DFT results

(101)-oriented MnSi2 surface (space group I4/mcm, tetragonal), 3.6 Å film | PW91 (remark: doubtful: it includes the strain energy of another functional's geometry) | surface energy 1.56 J/m^2
(11-20)-oriented KO3Br surface (space group R3m, rhombohedral), 5.9 Å film | WC (remark: doubtful: it includes the strain energy of another functional's geometry) | surface energy 0.14 J/m^2
(100)-oriented LaAlO3 surface (space group I4/mcm, tetragonal), 5.4 Å film | PET-OMAD-S (machine-learned potential) | surface energy 0.87 J/m^2
(110)-oriented Cd3SeS2 surface (space group Cmc21, orthorhombic), 12.6 Å film | DFT (PBEsol) | surface energy 0.36 J/m^2
(0001)-oriented Mo2P2O surface (space group R-3m, rhombohedral), 18.6 Å film | DFT (r2SCAN) (remark: doubtful: it includes the strain energy of another functional's geometry) | surface energy 0.66 J/m^2
(10-10)-oriented ordered Mg0.5Zn0.5Se surface (space group P63mc, hexagonal), 10.8 Å film | AM05 | surface energy 0.47 J/m^2
η-AuSn4 (space group Ccce), (001) surface, 13.3 Å film | revPBE (remark: doubtful: it includes the strain energy of another functional's geometry) | surface energy 0.34 J/m^2
(110)-oriented RhPt surface (space group P4/mmm, tetragonal), 9.6 Å film | DFT (LDA) (remark: doubtful: it includes the strain energy of another functional's geometry) | surface energy 2.74 J/m^2